Calculations on N at the coincidence interface of Ir(111) with Ti(0001) (most stable site, one solute atom per 1.02 nm², matched at 16:13 surface cells, rotated by 13.9°, Ti strained by 2.7% and 2.7%) with r2SCAN (remark: an idealized interface, with no sites tried inside the Ti; the interface's composition is only metastable; a lower structure may exist) yield a shortest N-Ti distance from the solute of 1.86 Å and a Voronoi volume of the N solute of 10.9 Å³. Calculations on interstitial N at the coincidence interface of tetragonal MoSi2(110) with Ti(0001) (most stable site, one solute atom per 0.71 nm², matched at 4:9 surface cells, rotated by 0.1°, Ti strained by 2.8% and 2.5%) with r2SCAN (remark: an idealized interface, with no sites tried inside the Ti) yield a shortest N-Ti distance from the solute of 1.96 Å, a shortest N-Mo distance from the solute of 2.19 Å, a Bader charge of the N solute of -1.78 e and a Voronoi volume of the N solute of 9.4 Å³.